Simulation summary

1. amorphous InGaZnO4 of low density (5.53 g/cm³), Ga atom (bonded to 4 O at 1.78 to 1.90 Å), defect-free, quenched sample 5: r²SCAN (remark: such values missed their lab check; a learned potential made the glass) nuclear quadrupole coupling constant C_Q of ⁷¹Ga 18.0 MHz, quadrupole asymmetry parameter η 0.50
2. amorphous Ga2O3, Ga atom (bonded to 5 O at 1.87 to 2.08 Å), defect-free, quenched sample 1: r²SCAN (remark: such values missed their lab check; a learned potential made the glass) nuclear quadrupole coupling constant C_Q of ⁷¹Ga 7.5 MHz, quadrupole asymmetry parameter η 0.76